With PBE0-D3(BJ)//ωB97X-D3(BJ), we obtain for the gas-phase abstraction Nb((CH3)3CN)(N(CH3)2)3 + H → Nb((CH3)3CN)(CH3NCH2)(N(CH3)2)2 + H2 (remark: the same calculation in ωB97M-V missed its lab check on transition metals' reaction enthalpies) a reaction enthalpy at 298 K of -58.6 kJ/mol.

Calculations on the gas-phase reaction AsBr3 + H2O → AsBr2(OH) + HBr with ωB97M(2)//PBE0-D3(BJ) (remark: not checked against measurements) yield a reaction enthalpy at 298 K of 27.2 kJ/mol.

With ωB97M(2)//PBE0-D3(BJ), we obtain for the gas-phase reaction Sn(nPr)4 → SnH(nPr)3 + propene (remark: not checked against measurements) a reaction enthalpy at 298 K of 104.5 kJ/mol.

Calculations on the gas-phase reaction Hf(CH3O)(MeCp)2(CH3) → Hf(MeCp)2(CH3) + CH3O with ωB97M-V//PBE0-D3(BJ) (remark: not checked against measurements) yield a reaction enthalpy at 298 K of 443.8 kJ/mol.

Calculations on the gas-phase reaction Al(N(CH3)2)2Cp → Al(N(CH3)2)(CH3N)Cp + CH3 with r2SCAN-D4//PBE0-D3(BJ) (remark: not checked against measurements) yield a reaction enthalpy at 298 K of 308.9 kJ/mol.

Calculations on the gas-phase reaction TaF4(NEt2) → TaF4(NHEt) + C2H4 with PBE0-D3(BJ) (remark: not checked against measurements) yield a reaction enthalpy at 298 K of 88.9 kJ/mol and a reaction entropy at 298 K and 1 bar of 170 J/(mol K).

With PBE0-D3(BJ)//ωB97X-D3(BJ), we obtain for the gas-phase reaction CoCp(CO) + Si(NH2)4 → CoH(NHSi(NH2)3)Cp(CO) (second reactant: a molecular model of an amino group; surface modeled: silicon nitride) (remark: not checked against measurements) a reaction enthalpy at 298 K of 66.8 kJ/mol.

Calculations on the gas-phase reaction Li(NEt2) → Li(NHEt) + C2H4 with r2SCAN-D4//PBE0-D3(BJ) (remark: not checked against measurements) yield a reaction enthalpy at 298 K of 92.2 kJ/mol.